Calculated properties

Formula  Symmetry  System  Functional  Remark  Result
NbB2  P6/mmm  interstitial H atom, under 1 bar of H2, if no compound forms  DFT-r2SCAN  not checked against measurements; the real crystal is probably full of vacancies, unlike this ideal one  log10 of the solubility in H atoms per host atom (100 °C) -35.9; log10 of the solubility in H atoms per host atom (400 °C) -21.5; log10 of the solubility in H atoms per host atom (800 °C) -14.8
amorphous In-Ga-O with In:Ga = 2:1  -  O atom (bonded to 3 In and 1 Ga; 3.94 Å from the defect) at an O vacancy with one H 2.6 Å away (charge -1; as H on metal; the missing O was bonded to 2 In and 1 Ga; the metals nearest to the vacant site are In at 1.4 Å, In at 1.9 Å, Ga at 2.2 Å, In at 3.4 Å and In at 3.4 Å)  HSE06 on r2SCAN geometries  such values missed their lab check; a learned potential made the glass; metals trap two of the electrons, and in HSE06 such forms are almost never as stable as charge +1  quadrupole coupling C_Q of ¹⁷O -2.06 MHz
amorphous InGaZnO4 surface carrying 6.9 × 10¹⁴ OH/cm²  -  band of the O-H stretch of OH bonded to Ga and In (2 modes per cell) at the reacting site before the step O-H* + AlMe3 → O-AlMe2* + CH4, 1.2 nm² cell  r2SCAN+rVV10  such values missed their lab check in r2SCAN+rVV10; one small patch, and a learned potential made the glass  harmonic wavenumber (intensity-weighted mean) 3788 cm-1; anharmonic wavenumber (Morse estimate) 3602 cm-1; harmonic wavenumber with D in place of H 2758 cm-1
amorphous InGaZnO_x (In/Ga/Zn molar ratio 2/1/1)  -  O atom (bonded to 3 In; 2.80 Å from the defect) at an O vacancy holding two H (charge +2; as one H on metal and a hydroxyl; the missing O was bonded to 1 In, 2 Ga and 1 Zn; nearest metals Ga at 1.7 Å, Zn at 2.0 Å, In at 2.2 Å, Ga at 2.9 Å and In at 3.8 Å)  LAK on r2SCAN geometries  such values missed their lab check; a learned potential made the glass  quadrupole coupling C_Q of ¹⁷O -3.10 MHz
amorphous SiO2 with 4.1 Si-CH3 per nm²  -  C atom (in C11H20O2; bonded to 3 H and C; one of 6 alike) of reacted 2,2,6,6-tetramethyl-3,5-heptanedione (enol) (turned into C12H23O2 (with CH3 from the slab, on Si)), coverage 0.34 per nm²  PBEsol ΔSCF on r2SCAN+rVV10 geometries  not checked against measurements; one small patch, and a learned potential made the glass; other products may be lower  core-level C 1s binding-energy shift (relative to C bonded to 3 H and C in gaseous Hthd, a mean over 6 such atoms) -1.12 eV
[Ga(C6H8N3O2)(H2O)3]²⁺ complex in water  -  octahedral, singlet, ligand bound by 1 amine N, 1 carboxyl O and 1 ring N, protonated at ring N; ligand, in any protonation state: L-histidinate  ωB97M-V/SMD//B3LYP-D4 with no outer waters  -  intrinsic atomic orbital charge on Ga 1.31 e; intrinsic atomic orbital charge on the L-histidinate ligand -0.03 e; mean intrinsic atomic orbital charge per water ligand 0.24 e; intrinsic atomic orbital charge on the most positive H 0.454 e
polar orthorhombic (Pca21) ZrO2 with Ba on 6.25% of the cation sites and compensating vacancies on 3.12% of the O sites  -  clamped to the polar phase's (111) plane at 0% biaxial strain, in its own lowest orientation, one quasi-random Zr30Ba2O62 cell  DFT-PBEsol  not checked against measurements  energy relative to the polar Pca21 film 0.0 meV per formula unit
4H-SiC  -  complex formed by vanadium on the Si site and Cl on the C site, 4H polytype, charge +3, spin 1/2, on the quasi-cubic site of C and the quasi-cubic site of Si, about Cs symmetry, nucleus: Si with 4 C at 1.85 to 1.94 Å and 1 V at 2.62 Å, 2.62 Å from the atom with the most spin, mean of 2 alike  DD-PBE0 on HSE06 geometries  -  net spin on the atom (in its Voronoi cell) 0.014 electrons
amorphous Ta2O5 with 4.7 OH per nm²  -  surface O atom (bonded to H and Ta, and to Ti of the adsorbate; 2.1 Å below the adsorbate-free surface's top heavy atom) beside the adsorbed product of the step O-H* + O-Ti(NMe2)3* → (O)2Ti(NMe2)2* + HNMe2 (earlier: Ti(NMe2)4 binds at O-H and loses NMe2 as HNMe2), coverage 0.79 per nm²  r2SCAN ΔSCF on r2SCAN+rVV10 geometries  its lab check passed, but had no case like this; one small patch, and a learned potential made the glass; the surface is metastable, as it has a lower form; the product may have lower forms  core-level O 1s binding energy (from the vacuum level of the adsorbate-free surface, calibrated to one measured line) 536.35 eV; core-level O 1s binding-energy shift (relative to the substrate's own line) 1.12 eV; initial-state part of the O 1s shift (relative to the substrate's own line) 0.16 eV; final-state (screening) part of the O 1s shift (relative to the substrate's own line) 0.96 eV
otherwise hydrogen-covered silicon (110) surface  -  reaction Ge2H6(g) → Ge2H5* + H* (dissociative adsorption) at two top atoms that face each other across a trough (bare Si and bare Si), 1.25 nm² cell  transition-state theory on r2SCAN+rVV10  this method missed its lab check on barriers; a barrierless path may exist  log10 of the rate of crossing the barrier in s⁻¹ (from the gas at 1 Torr, per free site, 400 °C) 2.8; log10 of the rate of crossing the barrier in s⁻¹ (from the gas at 1 Torr, per free site, 600 °C) 2.5; log10 of the rate of crossing the barrier in s⁻¹ (from the gas at 1 Torr, per free site, 800 °C) 2.4; log10 of the rate of crossing the barrier in s⁻¹ (from the gas at 1 Torr, per free site, 1000 °C) 2.3; log10 of the rate constant of crossing the barrier in s⁻¹ (from the adsorbed state, 400 °C) 12.0; log10 of the rate constant of crossing the barrier in s⁻¹ (from the adsorbed state, 600 °C) 12.1
Rh(100) with adsorbed PO  -  -  rev-vdW-DF2  -  net Bader charge on the adsorbate -0.07 e; work function change on adsorption (one adsorbate per 1.16 nm²) 0.65 eV; highest harmonic wavenumber of the adsorbate 1160 cm-1
superlattice of alternating (100) layers of anatase TiO2 and HfO2  -  2 and 1 cation planes in turn, stress-free, space group Imma  DFT-PBEsol  not checked against measurements; functionals give different space groups  lowest zone-center optical phonon (36-atom cell, no LO-TO splitting) 44 cm-1; highest zone-center optical phonon (36-atom cell, no LO-TO splitting) 876 cm-1